We ran MS0 on a (100)-oriented TiWO₃ surface (C2/m) (film 10.4 angstroms in thickness) and found that its E_vac − EF is 4.03 eV. We ran LDA on the (001) surface of wolframite InTaO4 (P2/c) (7.8 Å film) (remark: doubtful: it includes the strain energy of another functional's geometry) and found that its surface energy σ is 1.69 J/m^2. When neutral antisite Co on the Cr sublattice (Co_Cr) in V₄CrCo (P4/mmm) (24-atom supercell, elemental reference states) is calculated with HSE06 (remark: doubtful: it includes the strain energy of another functional's geometry), the E_f is -0.42 eV. When Sc-site W (W_Sc) (8-fold site) in Sc₃Zn₂In (P4/mmm) (1 out of 12) is calculated with vdW-DF-cx (remark: doubtful: it includes the strain energy of another functional's geometry), the ΔE_sub is 2.05 eV.